1. aq. reaction producing SiH<sub>3</sub>(OH) + SiF(OH)<sub>3</sub> from H<sub>2</sub>O + SiF(OH)<sub>2</sub>(OSiH<sub>3</sub>), pure water as a continuum only, non-dissociated solutes at 1 mol/L: DLPNO-CCSD(T)/CBS//B3LYP-D4 plus ωB97M-V/SMD solvation (remark: checked against only a few measurements) Gibbs free energy of reaction at 25 °C 6.0 kJ/mol
2. aq. reaction producing SiHF<sub>2</sub>(OSiH<sub>3</sub>) + H<sub>2</sub>O from SiHF<sub>2</sub>(SiH<sub>3</sub>) + H<sub>2</sub>O<sub>2</sub>, pure water as a continuum only, non-dissociated solutes at 1 mol/L: r2SCAN-D4/SMD//B3LYP-D4 (remark: checked against only a few measurements) Gibbs free energy of reaction at 25 °C -542.3 kJ/mol